Computed values

Within r2SCAN, the (312̄) face of Pd₆CuTe [C2/m] is found to have a surface energy of 1.19 J/m2. Zr₅Sn₃H [P6₃/mcm] was studied in r2SCAN, where its density equals 7.36 g/cm³, its cohesive energy equals 5.15 eV/atom and its states at Fermi level equals 0.639 per eV per atom. Within r2SCAN, a neutral N vacancy in HgThN [P4/nmm] is found to have a change of the net moment by a vacancy of 0.00 μB. TaGe₂ [Pnma] was studied in r2SCAN, where its energy of the cheapest swap of two unlike atoms equals 2.43 eV. Within HSE06, BiZrO3F [P-1] is found to have a theoretical band gap of 4.38 eV. Within r2SCAN, the (001) surface of FeCo2Ge2 [Pmma] is found to have an adsorption energy of H2O by r2SCAN of -0.55 eV, an adsorption energy of NH3 by r2SCAN of -0.82 eV and an adsorption energy of H2O less that of NH3 by r2SCAN of 0.271 eV. Within r²SCAN+rVV10, Mg3PdCu [Cmcm] is found to have a volume of 16.7 Å³/atom. Within r2SCAN, Ag8Mg15Al8SnTe32 [I-4] is found to have a net magnetic moment of 0.00 μB/atom.